SeO$_{2}$ (P2$_{1}$2$_{1}$2$_{1}$), N atom occupying an O lattice site (N$_\text{O}$) (1-fold site), 1 out of 16
functional: r²SCAN+D3(BJ)
net spin magnetisation per cell: 1 μB
largest atomic spin magnetic moment: 0.663 μB

CaMnF$_{6}$ (R-3), neutral Mn-on-Ca antisite (Mn$_\text{Ca}$), periodic cell with 32 atoms
functional: DFT (PBEsol)
net spin magnetisation per cell: 17 μB
largest atomic spin magnetic moment: 3.811 μB